First-principles data

Q: What does PBE give for tantalum pentoxide [Pmmn]?
A: The longest distance from O to its first shell of neighbours is 2.222 Å.

Task: estimate the PBE result for thortveitite-type Cd2As2O7 [C2/m] (-0.75% biaxial strain in the (001) plane).
Answer: longest distance from O to its first shell of neighbours 1.761 Å and strain normal to the (001) plane 0.925 %

Task: estimate the PBE+D3(BJ) result for the tantalum vanadium oxide TaVO5 [P2_1/m] (+2.4% isotropic strain within the (001) plane).
Answer: longest distance from O to its first shell of neighbours 2.063 Å and strain normal to the (001) plane -2.185 %

Task: estimate the r2SCAN result for AgCu3O2 [Cmce] (+1% biaxial strain in the (001) plane).
Answer: longest distance from O to its first shell of neighbours 1.826 Å and strain normal to the (001) plane -2.017 %